Task: estimate the r²SCAN result for Sc₄ZrIn₂ (space group P1̄, triclinic).
Answer: Zr-site V_zz 4.52 ×10²¹ V/m², Zr-site field-gradient asymmetry parameter 0.52, magnitude of C_Q(Zr) 19.2 MHz and highest ν_NQR(Zr) 5.51 MHz

Task: estimate the r2SCAN + spin-orbit coupling result for C₁₁H₁₆N₂O₃ (space group P1̄, triclinic).
Answer: spin splitting ΔE_VB 0.00 meV, valence-band linear Rashba/Dresselhaus spin-splitting coefficient 0.00 eV Å, spin-splitting energy ΔE (CB) 0.00 meV and coefficient α of the linear-in-k spin splitting in the conduction band 0.00 eV Å

Q: What does r2SCAN+rVV10 give for U₂NiSb₄ (space group P4̄m2, tetragonal)?
A: The total DOS at the Fermi energy calculated with SOC is 0.51 per eV per atom.

Q: What does r²SCAN give for Nb₄AgGaC₂ (space group P6̄m2, hexagonal)?
A: The ρλ along the worst axis is 64.4 ×10⁻¹⁶ Ω m².

Q: What does r²SCAN give for Zr3Rh2IrGa3 (space group P-62m)?
A: The total DOS at the Fermi energy calculated with SOC is 0.52 per eV per atom.

Q: What does r2SCAN+rVV10 give for NaBNH₅ (NaAB) (space group Pbca, orthorhombic)?
A: The average electron effective mass is 0.73 mₑ.

Q: What does r2SCAN+rVV10 give for LaYTe2 (space group R3m)?
A: The L* (CIELAB colour) is 50, the a* coordinate in CIELAB color space is 21, the b* (CIELAB color) is -3 and the chroma (C*_ab) is 21.

Q: What does r²SCAN give for BaZnGe (space group P63/mmc)?
A: The Ge 4p orbital occupancy per atom is 4.2 and the barycentre of the filled part of the Ge 4p band referenced to the Fermi energy is -1.81 eV.